Calculated properties

HSE06 on r2SCAN geometries gives an O atom (bonded to 1 In, 1 Ga and 1 Zn; 2.87 Å from the defect) at an O vacancy holding one H (charge -1; as H on metal; the missing O was bonded to 2 In and 1 Ga; nearest metals In at 1.9 Å, Ga at 1.9 Å, In at 2.1 Å, Zn at 3.9 Å and Zn at 3.9 Å) in low-density amorphous structure of InGaZnO<sub>4</sub> at 5.53 grams per cubic centimetre (remark: such values missed their lab check; a learned potential made the glass; metals trap two of the electrons, and in HSE06 such forms are almost never as stable as charge +1) a ¹⁷O quadrupole coupling constant (C_Q) of 5.49 MHz.